Computed values

Calculations on CH3 on Mo(321) with 6.3 preadsorbed Br atoms per nm² (in-plane cell area 1.11 nm²) with rev-vdW-DF2 yield a shortest bond from adsorbate C to surface Mo of 2.28 Å and a longest C-H bond length within the adsorbate of 1.11 Å.